1. VNbO4 [I-4m2]: PBE magnetic moment 0.3 Bohr magnetons per atom